Computed values

Si-alloyed polar Pca2₁ HfO₂ with Si on 6.25% of cation sites, (001) layer biaxially strained by 0%, one Hf₃₀Si₂O₆₄ quasirandom cell, no configurational averaging
functional: r2SCAN+rVV10
mean Born charge of silicon: 4.36 e
mean Born charge of hafnium: 5.18 e
mean Born charge of oxygen: -2.56 e